Calculated properties

| Compound | Case | Theory | Remark | Result |
|---|---|---|---|---|
| amorphous SiO2 with 4.1 OH per nm² | reaction O-H* + SiMe3(NC4H8) → O-SiMe2(NC4H8)* + CH4 (first ligand exchange), 1.45 nm² cell | HSE06-D3(BJ)//r²SCAN+rVV10 | r2SCAN+rVV10 missed its lab check on barriers; a barrierless path may exist; one patch of a glass that a learned potential made; the reference surface relaxed to a lower form | E_a from the adsorbed state 1.64 eV; transition-state energy relative to the separated reactants 0.42 eV; reverse barrier from the adsorbed products 2.35 eV |
| Si(111) capped by a monolayer of F, one on each topmost Si | etch step (*Si)3Si• + SF6(g) → (*Si)3SiF + SF5(g) (the dangling bond taking F from SF6), surface area of 1.15 nm² per cell | rev-vdW-DF2//r²SCAN+rVV10 | r2SCAN+rVV10 missed its lab check on barriers; semilocal DFT tends to lower or remove radicals' barriers | E_a from the adsorbed state 0.15 eV; transition-state energy relative to the separated reactants -0.01 eV; reverse barrier from the adsorbed products 1.67 eV; overall activation barrier including product desorption (maximum energy increase from any state to a subsequent one) 0.15 eV |
| β-Si3N4(0001) with 6.0 OH and 6.0 NH per nm² | reaction O-H* + HfCp(OMe)3 → O-Hf(OMe)3* + CpH (HfCp(OMe)3 = (cyclopentadienyl)trimethoxohafnium), 1.50 nm² cell | rev-vdW-DF2//r²SCAN+rVV10 | r2SCAN+rVV10 missed its lab check on barriers; a higher saddle may lie on the way; the slab has a lower form | activation barrier relative to the adsorbed state 1.03 eV; transition-state energy relative to the separated reactants 0.01 eV |
| a-Al2O3 with a surface fluorine concentration of 7.2 at./nm² | etch step HBr(g) → Br (on 1 Al) + H (on 1 O) (HBr splitting its H-Br bond, starting over Al and O), simulation cell of 1.11 nm² | RPBE//r²SCAN+rVV10 | not checked against measurements; a lower path may exist; a surface atom is also pulled from its site; one patch of a glass that a learned potential made; the surface is metastable, as it has a lower form | E_a (from the adsorbed state) 0.45 eV; transition-state energy relative to the separated reactants 0.22 eV |
| bare silicon (001) wafer surface, 2×1 reconstructed | reaction Ge2H6(g) → Ge2H5* + H* (dissociative adsorption; Ge2H5 goes to the Ge atom and H to the Si atom) at the two atoms of one dimer (bare Si and bare Ge), A = 2.36 nm² per surface cell | rev-vdW-DF2//r²SCAN+rVV10 | r2SCAN+rVV10 missed its lab check on barriers; a barrierless path may exist | E_a from the adsorbed state 0.44 eV; transition-state energy relative to the separated reactants -0.28 eV; barrier for the reverse reaction 1.91 eV; energetic span of the reaction path (largest rise from any state to a later one) 0.44 eV |